Calculations on a slab model of the (010) surface of CaF₂ (~8 Å thick) with r2SCAN+D3(BJ) yield a valence band maximum below the vacuum level of 8.38 eV.

Calculations on InAl₂P₃(100) (space group Imm2) (slab thickness = 7.9 Å) with HSE06@PBE yield a valence band maximum below the vacuum level of 6.08 eV.